## TaTiSi4 in C2/m, on the lattice of ZrTiSi4
r²SCAN results
near-Fermi-level density of states (DOS, window half-width ≈ 0.2 eV): 0.385 states/eV per atom
Drude plasma energy ħω_p averaged over directions: 5.808 eV
(ρλ)_avg over directions: 10.95 10⁻¹⁶ Ω m²

## ZrTi2Se6 in P-3m1, -3.6% uniaxial strain along [1-100], other dimensions held
rVV10 results
near-Fermi-level density of states (DOS, window half-width ≈ 0.2 eV): 0.293 states/eV per atom
energy relative to the unstrained structure: 10.58 meV per atom
applied uniaxial stress (σ > 0 for tension): -4.132 GPa

## PtCu$_3$Ag$_2$ in P$\bar{3}$m1
GGA-PBEsol results
near-Fermi-level density of states (DOS, window half-width ≈ 0.2 eV): 0.334 states/eV per atom
G$_{VRH}$: 58.81 GPa
modulus of elasticity (Hill average): 157.6 GPa
stiffness matrix element C11: 268.8 GPa
stiffness matrix element C12: 119.2 GPa
stiffness matrix element C13: 108.7 GPa

## Ca4Co in Pm-3m
LAK results
near-Fermi-level density of states (DOS, window half-width ≈ 0.2 eV): 0.686 states/eV per atom

## Zr2TaIr in P42/mmc, on the lattice of Ti2TaIr
DFT-LDA results
near-Fermi-level density of states (DOS, window half-width ≈ 0.2 eV): 0.721 states/eV per atom

## LaOsGe3 in I4mm
vdW-DF3-opt1 results
near-Fermi-level density of states (DOS, window half-width ≈ 0.2 eV): 0.382 states/eV per atom

## V2Sn in I4/mmm, +2% biaxial strain in the (100) plane
WC results
near-Fermi-level density of states (DOS, window half-width ≈ 0.2 eV): 0.675 states/eV per atom
Fermi velocity averaged over the Fermi surface: 3.234 10⁵ m/s

## Ta$_5$Ru in C2/m, -1.5% axial strain in the [010] direction
GGA-PBEsol results
near-Fermi-level density of states (DOS, window half-width ≈ 0.2 eV): 0.691 states/eV per atom
energy relative to the unstrained structure: 2.701 meV per atom
applied uniaxial stress (σ > 0 for tension): -3.321 GPa